Formula; Symmetry; Theory; Remark; Result
aluminum vanadate (AlVO₄); Cmcm, No. 63; DFT-LDA; -; "hole eff. mass (directional harmonic avg.) 1.825 m_0; Hill-averaged shear modulus G_H 72.57 GPa; Young's modulus (Voigt–Reuss–Hill average) 181.3 GPa; Poisson's ratio (Voigt–Reuss–Hill average) 0.249; longitudinal sound velocity v_l (polycrystalline) 7.613 km s⁻¹"
Sr₄N₂HBr; R3̄m, No. 166; optB88-vdW; doubtful; hole eff. mass (directional harmonic avg.) 2.707 m_0
Pb₄Se₂STe; Cmmm, No. 65; r2SCAN-L; doubtful; hole eff. mass (directional harmonic avg.) 0.158 m_0
CsAgSe; P4/nmm, No. 129; SG4; doubtful; hole eff. mass (directional harmonic avg.) 0.610 m_0